Calculated properties

Task: estimate the DFT (r2SCAN) result for LiAl₅Sb₄Te₂ (space group C2, no. 5).
Answer: calculated band gap E_g 1.58 eV

Task: estimate the r2SCAN+U+rVV10 result for a (001)-oriented surface of Cu₅O₅N (space group P1̄, no. 2).
Answer: ionization energy 5.14 eV

Q: What does r2SCAN+U give for a neutral V vacancy in HfV4O6 (space group Pnma) (V-rich)?
A: The formation energy E_f is 0.87 eV.

Q: What does DD-r2SCANH with spin-orbit coupling give for ordered Mg₀.₅Hg₀.₅O (space group R3̄m, no. 166)?
A: The calculated band gap E_g is 3.71 eV.